We ran GGA-PBEsol on the (100) surface of potassium mercury aluminum sulfide KHg₂AlS₄ (space group I222, no. 23) (12.8 Å film) and found that its valence band maximum below the vacuum level is 6.0 eV.
We ran r2SCAN+D3(BJ) on the (100) surface of shcherbinaite (vanadium pentoxide) (3.5 Å film) and found that its valence band maximum below the vacuum level is 7.9 eV.
We ran SG4 on a (010) film of Ga₃Al₂NP₄ (about 8 Å thick (on the ordered crystal's own axes)) and found that its valence band maximum below the vacuum level is 5.5 eV.
We ran r2SCAN+rVV10 on a sheet of aluminum indium selenide AlIn₂Se₃ (space group P1, no. 1) (2 layers) and found that its valence band maximum below the vacuum level is 6.0 eV.
We ran HSE on HgGeSe (100) (space group P2₁/m, no. 11) (7.9 Å film) and found that its valence band maximum below the vacuum level is 4.8 eV.
We ran r²SCAN on an oxygen-for-nitrogen substitution (O(N)) in a sheet of AlB₂N₃ (16.7% O) (remark: doubtful) and found that its valence band maximum below the vacuum level is 4.1 eV.
We ran EV93 on the (010) surface of gallium aluminum nitride GaAlN₂ (space group Pna2₁, no. 33) (9.4 Å film) and found that its valence band maximum below the vacuum level is 5.3 eV.
When the (010) surface of cesium calcium cadmium sulfide Cs₂CaCd₂S₄ (space group C2/m, no. 12) (6.3 Å film) is calculated with r²SCAN (remark: doubtful: the cell's symmetry or starting geometry may have kept it from a lower structure), the valence band maximum below the vacuum level is 3.8 eV.
We ran BEEF-vdW on a (110) film of MgScGa intermetallic (about 9 Å thick) and found that its valence band maximum below the vacuum level is 4.1 eV.
We ran r²SCAN on the (110) surface of potassium copper hydride KCuH₂ (space group C2/m, no. 12) (12.5 Å film) and found that its valence band maximum below the vacuum level is 3.2 eV.
When a sheet of MgI2 (space group R-3m) (1 layer) is calculated with HISS, the valence band maximum below the vacuum level is 7.4 eV.
We ran GGA-PBEsol on B₂PSb (11-20) (space group R3m, no. 160) (6.9 Å film) and found that its valence band maximum below the vacuum level is 5.1 eV.